First-principles data

According to r2SCAN, tetragonal NdAu2Ge2 (I4/mmm) has an interband ε2 (3 eV) of 15 and an interband ε2 (5 eV) of 8.0.
According to r2SCAN, NaPdPb (Fmmm) has an interband ε2 (0.5 eV) of 37, an interband ε2 (0.75 eV) of 14, an interband ε2 (1 eV) of 12, an interband ε2 (1.25 eV) of 21, an interband ε2 (1.5 eV) of 24 and an interband ε2 (2 eV) of 17.
According to r2SCAN, hexagonal MgGa4Al (P6/mmm) has an interband ε2 (3 eV) of 7.8 and an interband ε2 (5 eV) of 1.5.
At the r2SCAN level, tetragonal ScZrTiAl (P4/nmm) shows an interband ε2 (0.5 eV) of 83, an interband ε2 (0.75 eV) of 65, an interband ε2 (1 eV) of 40, an interband ε2 (1.25 eV) of 32, an interband ε2 (1.5 eV) of 26 and an interband ε2 (2 eV) of 27.
At the r2SCAN+rVV10 level, rhombohedral La8SiP3Cl4 (R-3m) shows an interband ε2 (0.5 eV) of 27, an interband ε2 (0.75 eV) of 30, an interband ε2 (1 eV) of 11, an interband ε2 (1.25 eV) of 5.1, an interband ε2 (1.5 eV) of 3.0 and an interband ε2 (2 eV) of 3.2.
At the r2SCAN level, tetragonal Nb2VFe (P4/mmm) shows an interband ε2 (0.5 eV) of 122, an interband ε2 (0.75 eV) of 77, an interband ε2 (1 eV) of 46, an interband ε2 (1.25 eV) of 41, an interband ε2 (1.5 eV) of 35 and an interband ε2 (2 eV) of 30.
According to r2SCAN, Y5NiCu4 (P4/mmm) has an interband ε2 (3 eV) of 6.8 and an interband ε2 (5 eV) of 9.2.
At the r2SCAN level, Y2Ni3Si5 (Ibam) shows an interband ε2 (3 eV) of 15 and an interband ε2 (5 eV) of 11.